PBEsol ΔSCF on r2SCAN geometries predicts that C on N's site next to Sc on Al's site in wurtzite AlN (P63mc) (charge +3, atom: Sc with 3 N at 2.03 to 2.09 Å and 1 C at 2.38 Å, part of the defect) (remark: such values missed their lab check, which had only other elements; an unsure alignment) has a Sc 2p binding energy minus that of scandium substituting for aluminum in charge state 0 of 1.73 eV.